{"formula": "RuCuAl4", "sg": "I422", "case": "neutral Cu vacancy, 24-atom cell", "xc": "DFT (PBE)", "average DOS within approximately ±0.4 eV of the Fermi level [states/eV per atom]": 0.505}
{"formula": "In6Se5S", "sg": "Cm", "case": "nanosheet, 2-layer", "xc": "DFT (LDA)", "remark": "doubtful", "electron affinity χ [eV]": 4.85}
{"formula": "MgO", "case": "(110) face, 7.4 Å thick", "xc": "HSE06@PBE", "calculated smallest valence-to-conduction band gap at the same k-point [eV]": 3.530, "observed": "bulk MgO (Fm-3m): band gap = 7.7 eV (direct, optical)"}
{"formula": "ZrHf3O8", "sg": "I-42m", "case": "neutral hafnium vacancy (site 2 of 2), 24-atom supercell", "xc": "DFT (PBE)", "largest single-site spin moment (m_max) [Bohr magnetons]": 0.555}
{"formula": "MoIrCuAl6", "sg": "Cm", "case": "Li substituting for Cu, 1 in 4", "xc": "DFT (PBEsol)", "remark": "doubtful: it includes the strain energy of another functional's geometry", "ΔE_sub [eV]": 1.16}
{"formula": "AlGaIn2O6", "sg": "P-6m2", "xc": "hybrid DFT (HSE06)", "calculated largest energy gap near the Fermi level [eV]": 3.515, "calculated ε(lowest unoccupied) − ε(highest occupied) [eV]": 3.515}
{"formula": "PbGaY", "sg": "P-62m", "xc": "DFT (LDA)", "remark": "doubtful", "average DOS within approximately ±0.2 eV of the Fermi level [states/eV per atom]": 0.521}
{"formula": "CuNiFeCr", "sg": "P4mm", "case": "(110) face, 3.4 Å thick", "xc": "DFT (PBEsol)", "net magnetization [μB per atom]": 0.82}
{"formula": "LaCd4", "sg": "Fmmm", "xc": "DFT (PBEsol)", "average DOS within approximately ±0.4 eV of the Fermi level [states/eV per atom]": 0.672}
{"formula": "Ti4CN", "sg": "I-4m2", "xc": "DFT (PBEsol)", "cell volume per atom [Å³ per atom]": 12.7}
{"formula": "FeReAs", "sg": "P-62m", "case": "substitutional tin on the arsenic site (3-fold site), 1 of 9 replaced", "xc": "DFT (PBE)", "ΔE_sub [eV]": 2.03}
{"formula": "SnSiO4", "sg": "P-421m", "case": "(100) face, 8.9 Å thick", "xc": "DFT (PBE)", "remark": "doubtful: it includes the strain energy of another functional's geometry", "E_surf [J/m2]": 0.91}
{"formula": "NbTaO5", "sg": "Pm", "case": "neutral oxygen vacancy (next to 2 Ta), biaxial ε∥ = +1%, (001) plane in the ordered lattice's basis, cell size 28 atoms, μi at pure-element values", "xc": "DFT (PBE)", "remark": "doubtful: it includes the strain energy of another functional's geometry", "energy of formation [eV]": 5.02}
{"formula": "InSb", "case": "thin (100)-oriented layer, with a thickness of about 8 Å", "xc": "DFT (PBE)", "WF [eV]": 4.38}
{"formula": "Ta5Sb4", "sg": "I4/m", "xc": "revPBE", "remark": "doubtful: it includes the strain energy of another functional's geometry", "formation energy [eV atom⁻¹]": -0.06}
{"formula": "B3As2Sb", "sg": "P3m1", "xc": "PBEsol+D3(BJ)", "calculated largest energy gap near the Fermi level [eV]": 0.700, "calculated ε(lowest unoccupied) − ε(highest occupied) [eV]": 0.700}